First-principles data

When gaseous SnF4(NCMe) (name: (acetonitrile)tetrafluorotin) is calculated with ωB97X-D3(BJ), the distance from central Sn to ligand F is 1.897 Å, the distance between the tin and nitrogen atoms is 2.305 Å, the minimum F-Sn-F angle is 99 degrees, the maximum bond angle θ(F-Sn-F) is 118 degrees, the smallest F–Sn–N bond angle is 81 degrees and the maximum F-Sn-N angle is 180 degrees.